Computed values

## ordered Sr₀.₅Ca₀.₅LaAgTe₃ (Pm)
r2SCANh results
remark: doubtful: it includes the strain energy of another functional's geometry
energy of mixing from CaLaAgTe3 and SrLaAgTe3 in the P21/m structure: 2.619 meV/atom